Crystal & Space group & Case & Method & Remark & Result \\
\hline
Pt4AgZn5 & P4/mmm & - & PBEsol & - & atomic volume 14.2 Å^3/atom \\
Mn2CoSb & F-43m & neutral Mn-on-Co antisite, 32-atom cell & r2SCAN & doubtful: the cell may not be fully relaxed & average outward breathing displacement of the defect's nearest neighbours 0.069 Å; max. displacement of host atoms 0.105 Å \\
La$_2$AgSn$_2$ & P4/mbm, tetragonal & (100) slab, 11.4 Å thick layer & r2SCAN & - & work function 2.70 eV \\
CdZnGeO4 & Cm & N substituting for O (site 4 of 8), 4.17% N & PBEsol0 & - & calculated max. energy gap near E$_F$ 2.628 eV; calculated HOMO-LUMO gap 2.628 eV; cell spin magnetic moment 1 μ_B; largest on-site spin moment 0.628 μ_B \\
RbSnCl$_3$ & R-3, rhombohedral & V$_{\mathrm{Rb}}^{0}$ center, calculated in a cell of 30 atoms & HSE06 & - & calculated max. energy gap near E$_F$ 3.889 eV; calculated HOMO-LUMO gap 0.124 eV; cell spin magnetic moment 1 μ_B; largest on-site spin moment 0.140 μ_B \\
CsAgS$_3$ & C2/c, monoclinic & - & r²SCAN50 & - & calculated VBM–CBM gap 4.89 eV \\
LiYbPb & - & thin (11-20)-oriented layer, thickness ≈ 10 Å, Au substituted for the outermost Li & PBEsol & doubtful & electronic DOS in a window of about ±0.2 eV centered on the Fermi energy 2.677 states/eV per atom \\
NbS & P3m1, trigonal & Pb$_{\mathrm{Nb}}$ center, on 1 of 18 sublattice sites & AM05 & - & electronic DOS in a window of about ±0.4 eV centered on the Fermi energy 0.629 states/eV per atom \\
Mg$_4$GaSn & - & thin (101)-oriented layer, ~11 Å thick ({111} of the parent cubic lattice), outermost Mg replaced by Cd & PBEsol & doubtful & electronic DOS in a window of about ±0.2 eV centered on the Fermi energy 0.422 states/eV per atom \\
CaPd$_2$GaGe & P4/nmm, tetragonal & Ge$_{\mathrm{Pd}}^{0}$ center (4-fold site), 30-atom supercell, elemental reference states & r2SCAN & - & energy of formation 1.07 eV \\
Y$_2$ScAu$_2$ & P4/mbm, tetragonal & (101) slab, 11.8 Å thick layer & PET-OMAD-S (machine-learned potential) & - & γ$_{surf}$ 1.22 J m⁻² \\
VMo4Si10 & I4/mmm & Sb substituting for Si (site 5 of 5), 5% Sb & TM & - & electronic DOS in a window of about ±0.4 eV centered on the Fermi energy 0.185 states/eV per atom \\
SnAsTe$_3$ & R3m, rhombohedral & - & rVV10 & - & E$_{form}$ -0.09 eV atom⁻¹ \\
K$_3$CrH$_6$ & Fm-3m, cubic & V$_{\mathrm{K}}^{0}$ center (6-fold site), 40-atom supercell, elemental reference states & PET-OMat-S (machine-learned potential) & - & energy of formation 0.99 eV \\
Ba$_4$Mn$_3$NiAs$_4$N$_2$ & P1, triclinic & - & PBEsol & doubtful & E$_{form}$ -0.80 eV atom⁻¹ \\
ordered GaSe$_{0.75}$S$_{0.25}$ & Pmc2$_1$, orthorhombic & V$_{\mathrm{Ga}}^{0}$ center (site 3 of 4), calculated in a cell of 32 atoms & HSE06+D3(BJ) & - & calculated HOMO-LUMO gap 0.000 eV \\